First-principles data

With MACE-MPA-0 (machine-learned potential), we obtain for orthorhombic HfTiCN in Pmm2, orthorhombic (remark: without LO-TO splitting) a top zone-centre optical mode of 543 cm⁻¹.
With DFT (LDA), we obtain for ScInS2 in R-3m a reciprocal of the direction-averaged inverse hole effective mass of 0.280 m_0.
Experimentally, unstrained HfO2 (phase not stated) has a smallest direct gap of 5.9 eV. Calculations on HfO2 in Pca21 (-2% biaxial strain in the (100) plane) with DD-RSH-CAM yield a calculated lowest direct bandgap of 7.357 eV.
With DFT-HSE06, we obtain for rhombohedral HfMg2GeSe6 in R3, rhombohedral a calculated energy gap of 0.65 eV.
Calculations on Cs2BaMgI2Br4 in I4/mmm with MACE-MPA-0+D3(BJ) (machine-learned potential) yield an atomic volume of 41.7 Å³ per atom.
With DFT-HSE06, we obtain for orthorhombic MoTiGe2Si2 in Amm2, orthorhombic ([001] axis strained by +2%, remaining dimensions unchanged) an electronic DOS in a window of about ±0.2 eV centered on the Fermi energy of 0.334 states/eV per atom, an energy relative to the unstrained structure of 6.298 meV/atom and an applied uniaxial stress (σ > 0 for tension) of 6.848 GPa.
Calculations on trigonal Ga2In2PAs3 in P3m1, trigonal with HISS+SOC yield a calculated lowest direct bandgap of 0.783 eV.
Calculations on monoclinic Ga2Se2S in Cm, monoclinic with GW (G₀W₀@r2SCAN) yield a calculated lowest direct bandgap of 2.106 eV.
When GeSe (orthorhombic) is measured, the band gap is 1.2 eV (approximate value). Calculations on trigonal germanium(II) selenide in P3m1, trigonal with DFT-HSE06 yield a calculated energy gap of 0.52 eV.
As measured, unstrained MgSe (zinc blende, F-43m) has a band gap of 4.05 eV (300 K). Calculations on zinc-blende magnesium selenide in F-43m, cubic (+2.4% equibiaxial strain in (111), other strain components zero) with DFT-r2SCAN yield a calculated energy gap of 3.02 eV.
Calculations on cubic AlAgIrMg in F-43m, cubic with rev-vdW-DF2 yield a calculated energy gap of 0.00 eV.
Calculations on zinc-blende ZnS in F-43m (-1% biaxial strain in the (111) plane) with PET-MAD-S 1.6 (machine-learned potential) yield an energy relative to the unstrained structure of 1.837 meV/atom and a mean in-plane stress (negative in compression) of -1.557 GPa.